{"compound": "AlN", "system": "Sr atom occupying an Al lattice site, net spin 1 μB at charge 0 and 0 μB at charge -1", "method": "r2SCAN", "remark": "from an extrapolated curve; such barriers missed their lab check, and real ones can be far lower", "ΔE_b for hole capture, q = -1 (classical, from potential energy curves along the configuration coordinate) [eV]": 0.14}